Calculated properties

- amorphous SiO<sub>2</sub> with 4.1 OH groups/nm², C atom (in C4H11O3Si; bonded to 2 H, O and C; one of 2 alike) of the adsorbed product of the step O-Si(OEt)3* + H2O → O-Si(OH)(OEt)2* + EtOH (earlier: Si(OEt)4 binds at O-H and loses OEt as EtOH), coverage 0.69 per nm²: PBEsol ΔSCF on r²SCAN+rVV10 geometries (remark: its lab check passed, but had no case like this; one small patch, and a learned potential made the glass; the surface is metastable, as it has a lower form; the product may have lower forms) C 1s XPS peak position on a binding-energy scale zeroed at the adsorbate-free surface's vacuum level and calibrated with one measured line 292.09 eV
- amorphous HfO2 with 6.7 OH per nm², C atom (bonded to 3 H and Al, and to Hf of the surface) of intact adsorbed AlMe3, coverage 0.84 per nm²: HSE06 ΔSCF on r²SCAN+rVV10 geometries (remark: its lab check passed, but had no case like this; one small patch, and a learned potential made the glass; a bond of the surface opens) C 1s XPS peak position on a binding-energy scale zeroed at the adsorbate-free surface's vacuum level and calibrated with one measured line 288.43 eV
- clean Si(100)-p(2×2) surface with asymmetric dimers, C atom (bonded to 3 H and Si; one of 3 alike) of intact adsorbed SiMe3F, coverage 0.85 per nm²: PBEsol ΔSCF on r²SCAN+rVV10 geometries (remark: its lab check passed, but had no case like this; at best metastable, as a reacted form is lower) C 1s XPS peak position on a binding-energy scale zeroed at the adsorbate-free surface's vacuum level and calibrated with one measured line 289.89 eV
- clean Ru(0001), C atom (bonded to H, 2 C and Ru; one of 5 alike) of intact adsorbed (benzene)(1,3-cyclohexadiene)ruthenium, coverage 0.99 per nm²: r²SCAN ΔSCF on r²SCAN+rVV10 geometries (remark: its lab check passed, but had no case like this; partly dissociated, with a bond stretched by over 18%; at best metastable, as a reacted form is lower) C 1s core-electron binding energy (CEBE) from E<sub>F</sub> on a scale anchored to one measured line 284.12 eV
- clean Mo(110), C atom (bonded to H and 2 C, and to Mo of the surface; C-C 1.44 to 1.47 Å, C-surface Mo 2.46 Å) of intact adsorbed thiophene, coverage 0.89 per nm²: RPBE ΔSCF on r²SCAN+rVV10 geometries (remark: its lab check passed, but had no case like this; at best metastable, as a reacted form is lower) C 1s core-electron binding energy (CEBE) from E<sub>F</sub> on a scale anchored to one measured line 284.60 eV
- surface-hydroxylated (0001) α-Al<sub>2</sub>O<sub>3</sub> (areal density of bridging OH = 15.3 nm⁻²), C atom (in C6H17HfN2O; bonded to 3 H and C; one of 2 alike) of the adsorbed product of the step O-Hf(NEtMe)3* + H2O → O-Hf(NEtMe)2(OH)* + HNEtMe (earlier: Hf(NEtMe)4 binds at O-H and loses NEtMe as HNEtMe), coverage 0.73 per nm²: PBEsol ΔSCF on r²SCAN+rVV10 geometries (remark: its lab check passed, but had no case like this; the product may have lower forms) C 1s XPS peak position on a binding-energy scale zeroed at the adsorbate-free surface's vacuum level and calibrated with one measured line 288.78 eV
- bare RuAl (110) substrate, C atom (bonded to 3 H and Al) of intact adsorbed AlMe2Cl, coverage 1.00 per nm²: RPBE ΔSCF on r²SCAN+rVV10 geometries (remark: its lab check passed, but had no case like this; at best metastable, as a reacted form is lower) C 1s core-electron binding energy (CEBE) from E<sub>F</sub> on a scale anchored to one measured line 283.13 eV